[PBEsol] ZrSnGeSiO₈ (P1): mean distance from Zr to its 4 nearest neighbours = 1.945 Å
[r²SCAN] Ca2HfZr3Ir4 (C222): mean distance from Zr to its 4 nearest neighbours = 2.691 Å
[r²SCAN] Zr₂TiPd₃GeSi₂ (Imm2): mean distance from Zr to its 4 nearest neighbours = 2.644 Å